When RbBaInBr6 (P-31c) is calculated with r2SCAN+rVV10, the cell volume per atom is 38.9 Å3/atom.